Simulation summary

Crystal & Case & Theory & Remark & Transition level above valence band of ZnO (+2/0) [eV] \\
\hline
O vacancy with added NH near the interface of amorphous Al2O3 on ZnO(11-20) & in the amorphous Al2O3, 0.5 Å away from interface 1 & HSE06 & one site in one model; its depth differs with its charge; this method missed its lab check & 1.29 \\